Simulation summary

Q: What does B2GP-PLYP-D3(BJ)//ωB97X-D3(BJ) give for the Rh(CO)2 + NO dissociation channel of the isolated Rh(CO)2(NO) molecule (remark: not checked against measurements)?
A: The D_0 is 2.20 eV.

Task: estimate the PBE0-D3(BJ)//ωB97X-D3(BJ) result for the gas-phase dissociation Ga(NEt2) → Ga + NEt2 (remark: not checked against measurements).
Answer: D_0 2.99 eV

Q: What does CCSD(T)//ωB97X-D3(BJ) give for the gas-phase dissociation dmbd → CH3CCH2 + CH3CCH2 (parent molecule: 2,3-dimethyl-1,3-butadiene) (remark: not checked against measurements)?
A: The D_0 is 4.67 eV.

Task: estimate the B2GP-PLYP-D3(BJ)//ωB97X-D3(BJ) result for the gas-phase dissociation GeF4(SMe2) → GeF4 + Me2S (remark: not checked against measurements).
Answer: D_0 0.47 eV

Q: What does r2SCAN-D4//ωB97X-D3(BJ) give for the gas-phase dissociation GeMe2(OMe)2 → GeMe(OMe)2 + CH3 (remark: not checked against measurements)?
A: The D_0 is 3.13 eV.

Task: estimate the B2GP-PLYP-D3(BJ)//ωB97X-D3(BJ) result for the SiCl2 + SiH3 dissociation channel of the isolated Si(SiH3)Cl2 molecule (remark: not checked against measurements).
Answer: D_0 1.58 eV

Q: What does r2SCAN-D4//ωB97X-D3(BJ) give for the gas-phase dissociation RhF6 → RhF5 + F (remark: not checked against measurements)?
A: The D_0 is 2.73 eV.

Q: What does CCSD(T)//ωB97X-D3(BJ) give for the gas-phase dissociation Me2C=CH2 → CH3C(CH)CH3 + H (parent molecule: isobutene) (remark: not checked against measurements)?
A: The D_0 is 4.77 eV.

Task: estimate the B2GP-PLYP-D3(BJ)//ωB97X-D3(BJ) result for the gas-phase dissociation SiCl2(NCMe) → SiCl2 + MeCN (NCMe: acetonitrile) (remark: not checked against measurements).
Answer: D_0 0.45 eV

Task: estimate the r2SCAN-D4//ωB97X-D3(BJ) result for the gas-phase dissociation GaH3(C2H4) → GaH2(C2H4) + H (remark: not checked against measurements).
Answer: D_0 2.77 eV

Q: What does B2GP-PLYP-D3(BJ)//ωB97X-D3(BJ) give for the gas-phase dissociation TeH(OEt) → TeH + OEt (remark: not checked against measurements; a structure keeps a stray imaginary mode)?
A: The D_0 is 2.02 eV.

Task: estimate the PBE0-D3(BJ)//ωB97X-D3(BJ) result for the gas-phase dissociation RuMe3 → RuMe2 + CH3 (remark: not checked against measurements).
Answer: D_0 2.41 eV